Computed values

decomposition of surface-bound RuOF4 to surface-bound RuF4 and O on Ru(0001) with 23.6 coadsorbed B atoms per nm², 1.02 nm² cell
functional: harmonic transition-state theory on rev-vdW-DF2
remark: this method missed its lab check on clean surfaces' barriers; the layer has a lower arrangement that the search missed; the surface itself rearranges; the layer rearranges into a higher form than its reference, and a lower one may exist; the search may have missed a lower arrangement of the layer; may be too fast, as any rise to the separated fragments isn't counted; further bonds break past the saddle
log10 of the reaction probability per collision from the gas (300 °C): 0.0

bond-breaking step CH3CH2OH* → CH3CHOH* + hydrogen adatom on molybdenum (110) with a preadsorbed (CH3)3CN density of 2.9 nm⁻², 1.75 nm² cell
functional: harmonic transition-state theory on optB88-vdW//rev-vdW-DF2
remark: the same calculation in rev-vdW-DF2 missed its lab check on clean surfaces' barriers; any barrier to entering the layer is left out
log10 of the reaction probability per collision from the gas (300 °C, if the layer doesn't block it): -4.8

reaction Rh(EtCp)(cod)* → Rh(cod)* + (EtCp)* on Rh(211) precovered with 7.9 NH per nm², 1.78 nm² cell, cod: 1,5-cyclooctadiene
functional: harmonic transition-state theory on optB88-vdW//rev-vdW-DF2
remark: the same calculation in rev-vdW-DF2 missed its lab check on clean surfaces' barriers; any barrier to entering the layer is left out; only an estimate, as no saddle converged; may be too fast, as any rise to the separated fragments isn't counted
log10 of the reaction probability per collision from the gas (300 °C, if the layer doesn't block it): -5.4

reaction chd* → cyclo[CH2CHCHCHCHCH]* + H* on Ir(111) precovered with 2.9 PF3 per nm², 1.03 nm² cell, chd: 1,3-cyclohexadiene
functional: harmonic transition-state theory on optB88-vdW//rev-vdW-DF2
remark: the same calculation in rev-vdW-DF2 missed its lab check on clean surfaces' barriers; any barrier to entering the layer is left out; may be too fast, as any rise to the separated fragments isn't counted
log10 of the reaction probability per collision from the gas (300 °C, if the layer doesn't block it): 0.0